First-principles data

transition-state theory on r2SCAN+rVV10 run on NH-terminated TiN(111) (a full NH monolayer on the sites of the next N layer), reaction Ru(tmm)(CO)3 → Ru(tmm)(CO)2* + CO (Ru(tmm)(CO)3 = tricarbonyl(trimethylenemethane)ruthenium), 0.93 nm² periodic slab, gas held at 10 Pa (remark: this method missed its lab check on sticking probabilities) finished: Arrhenius activation energy of the reaction from the adsorbed state (250 °C) = 1.68 eV, log10 of the prefactor of the reaction from the adsorbed state in s⁻¹ (250 °C) = 14.2, log10 of the rate constant of the reaction from the adsorbed state in s⁻¹ (250 °C) = -1.9, log10 of the reaction probability per collision (250 °C) = -15.0
transition-state theory on r2SCAN+rVV10 run on amorphous SiO2 with 4.1 OH per nm², carrying the product of O-H* + Mo(MeCp)(CO)2(NO) → O-Mo(CO)2(NO)* + MeCpH, reaction Mo(CO)2(NO)* + H2 → Mo(CO)(NO)(H2)* + CO, 1.45 nm² cell, gas at 10 Pa (remark: not checked against measurements; one patch of a glass that a learned potential made; the saddle may be that of another motion; the slab has a lower form) finished: Arrhenius activation energy of the reaction from the adsorbed state (250 °C) = 1.60 eV, log10 of the prefactor of the reaction from the adsorbed state in s⁻¹ (250 °C) = 13.2, log10 of the rate constant of the reaction from the adsorbed state in s⁻¹ (250 °C) = -2.2, log10 of the reverse rate constant in s⁻¹ (250 °C) = 11.5, log10 of the reaction probability per collision (250 °C) = -15.1
transition-state theory on r2SCAN+rVV10 run on clean a-HfO2 surface, reaction [C2H6N]* + Ru(EtCp)2 → EtCp* + [C2H6N]Ru(EtCp) (Ru(EtCp)2 = bis(ethylcyclopentadienyl)ruthenium) at a full inhibitor layer of (dimethylamino)trimethylsilane (bound by SiMe3(NMe2) → SiC3H9* + C2H6N*; 0.8 per nm²), 1.19 nm² periodic slab, gas held at 10 Pa (remark: not checked against measurements; an unconfirmed saddle; one patch of a glass that a learned potential made; with estimated vibrations) finished: Arrhenius activation energy of the reaction from the adsorbed state (250 °C) = 3.71 eV, log10 of the prefactor of the reaction from the adsorbed state in s⁻¹ (250 °C) = 13.9, log10 of the rate constant of the reaction from the adsorbed state in s⁻¹ (250 °C) = -21.9, log10 of the reaction probability per collision (250 °C) = -30.3